First-principles data

Task: estimate the rev-vdW-DF2 result for Rh(C₂H₄)₂(acac) adsorbed on the Rh(111) surface (acac: acetylacetonate).
Answer: maximum C-O bond length within the adsorbate 1.39 Å

Task: estimate the r²SCAN+rVV10//rev-vdW-DF2 result for H2 adsorbed on Al-terminated Al3Ta(110) (remark: the same calculation in rev-vdW-DF2 missed its lab check).
Answer: adsorption energy, with more negative values meaning stronger binding -0.05 eV

Q: What does HSE06-D3(BJ)//r²SCAN+rVV10 give for the reaction O-H* + SiHCl3 → O-SiCl3* + H2 (first ligand exchange) on SiO₂ (amorphous, OH coverage 4.1 nm⁻²) (simulation box cross-sectional area: 1.45 nm2) (remark: one patch of a glass that a learned potential made)?
A: The calculated energy gap of the unreacted thin slab including surface states is 7.32 eV, the E_HOMO − E_vac of the slab before the reaction step is -9.09 eV, the energy of the slab's lowest unoccupied state relative to the vacuum level before reaction is -1.78 eV, the calculated HOMO–LUMO gap of the thin slab at the TS (including surface states) is 5.94 eV, the calculated thin-slab band gap with surface states for the product surface after any gaseous product has desorbed is 7.33 eV and the highest occupied level of the slab relative to the vacuum level after the reaction and removal of any gaseous product is -9.08 eV.

Task: estimate the HSE06 (relaxed in HSE06) result for amorphous InGaZnO₄ (quenching rate = 270 K/ps) containing one interstitial O₂ molecule (void-adjacent site whose q = 0 configuration is triplet O₂ with neither O metal-bound) (remark: a learned potential made the glass; not checked against measurements, and a related check on crystals missed; one site in one model).
Answer: correlation energy U 0.03 eV

Q: What does r²SCAN+rVV10 give for wurtzite Al0.67Sc0.33N with Y on 8.33% of the cation sites ((0001) film at +3% biaxial strain, one quasi-random Al28Sc16Y4N48 cell, lowest unconstrained path found for polarization reversal in 48 formula units) (remark: not checked against measurements)?
A: The polarization switching barrier is 32.3 meV per formula unit.

Task: estimate the HSE06-D3(BJ)//r²SCAN+rVV10 result for the reaction O-H* + Ru(EtCp)(dmpd) → O-Ru(dmpd)* + EtCpH (Ru(EtCp)(dmpd) = (2,4-dimethylpentadienyl)(ethylcyclopentadienyl)ruthenium) on a-TiO₂ with an OH site density of 4.1 sites/nm² (1.46 nm² of surface per supercell) (remark: not checked against measurements; one patch of a glass that a learned potential made).
Answer: ΔE_r for forming the adsorbed products from the non-interacting reactants -0.55 eV, energy of the separated products relative to the separated reactants 1.07 eV and desorption energy E_des of the gas-phase product 1.62 eV

Q: What does r²SCAN+SOC give for BaPt4Ge12 (Im-3) (r2SCAN structure)?
A: The ρλ at constant λ is 21.7 ×10⁻¹⁶ Ω m².

Task: estimate the RPBE//r²SCAN+rVV10 result for the reaction O-H* + O-Zr(NEtMe)3* → (O)2Zr(NEtMe)2* + HNEtMe (later ligand exchange; following O-H* + Zr(NEtMe)4 → O-Zr(NEtMe)3* + HNEtMe; the grafted Zr is bonded to two O of the surface) on hydroxylated monoclinic ZrO2(-111), with 4.5 bridging OH per nm² (1.33 nm² cell) (remark: not checked against measurements).
Answer: reaction energy to infinitely separated products (best site among those sampled) -0.77 eV and ΔE_rxn (adsorbed products, before desorption) -0.05 eV

Q: What does PBEsol give for polar orthorhombic (Pca2_1) HfO₂, Ce on 6.25% of cation sites, dopants filling adjacent cation planes in turn, planes normal to the polar phase's c axis (σ = 0, Hf₃₀Ce₂O₆₄ simulation cell, monodomain, direction 1 = longest axis, direction 3 = +P defined from the fluorite structure) (remark: not checked against measurements)?
A: The stiffness coefficient C44 is 88 GPa, the stiffness coefficient C55 is 86 GPa and the stiffness coefficient C66 is 126 GPa.

Task: estimate the r²SCAN+rVV10 result for the reaction [C5H7O2]* + Ru(tmm)(CO)3 → [C5H7O2]Ru(tmm)(CO)2* + CO (Ru(tmm)(CO)3 = tricarbonyl(trimethylenemethane)ruthenium) at a full inhibitor layer of acetylacetone (enol) (bound by Hacac → C5H7O2* + ½ H2; 2.5 per nm²) on clean Ru(0001) (1.57 nm² of surface per supercell) (remark: not checked against measurements).
Answer: E_TS relative to the separated reactants 1.06 eV, transition-state energy relative to the adsorbed state 1.67 eV, ΔE_r for forming the adsorbed products from the non-interacting reactants 0.83 eV and energy of the separated products relative to the separated reactants 1.05 eV

Task: estimate the r²SCAN result for a Sb_Pb center in tetragonal O₃PbTi (No. 99).
Answer: number of singly occupied orbitals in the +3 charge state 0.0, number of singly occupied orbitals in the +1 charge state 0.0 and number of singly occupied orbitals in the 0 charge state 1

Q: What does binary-encounter-Bethe (BEB) theory on Hartree-Fock orbitals with an ωB97M-V threshold give for gaseous GaMe3(AsH3) (name: (arsine)trimethylgallium) (remark: not checked against measurements)?
A: The maximum total ionisation cross section by electron impact is 17.6 Å² and the peak position of the electron-impact ionization cross section is 68 eV.